compound	space group	theory	formation energy [eV/atom]
InGa3Al2N6	Pmm2	LDA	-0.98